DFT results

r2SCAN+rVV10 run on isolated slab with 8 metal-atom layers built from bulk P21/c ZrO2 in the (110) orientation, 2x1 slab supercell without adsorbates (remark: not checked against measurements; the k-mesh can miss a band edge) finished: average ionization potential of the two surfaces = 6.04 eV, electron affinity averaged over both surfaces = 1.85 eV, theoretical band gap (counting any surface states) = 4.19 eV
HSE06 on r2SCAN+rVV10 geometries run on isolated slab with 2 metal-atom layers built from bulk non-polar Pbcn HfO2 in the (111) orientation, indexed with a = 4.9 Å, b = 5.7 Å, c = 5.2 Å, no adsorbates (remark: this method missed its lab check; the k-mesh can miss a band edge) finished: mean bulk-based ionization potential (IP) of the top and bottom surfaces = 8.19 eV